{"compound": "Li3Ba2MgBi4", "space_group": "P-4m2, #115", "method": "r²SCAN+rVV10", "CIELAB lightness L*": 64, "a*": -4, "colour coordinate b*": -10, "chroma (C*_ab)": 11}
{"compound": "Ag2Au5Ge2", "space_group": "P-1, #2", "method": "r2SCAN meta-GGA", "CIELAB lightness L*": 86, "a*": 0.00, "colour coordinate b*": 3, "chroma (C*_ab)": 3}
{"compound": "Sc3CSb", "space_group": "Pm-3m, #221", "method": "r2SCAN meta-GGA", "CIELAB lightness L*": 65, "a*": 1, "colour coordinate b*": 5, "chroma (C*_ab)": 5}
{"compound": "Hf3CuSi3", "space_group": "C2/m", "method": "r2SCAN meta-GGA", "CIELAB lightness L*": 76, "a*": 1, "colour coordinate b*": 5, "chroma (C*_ab)": 5}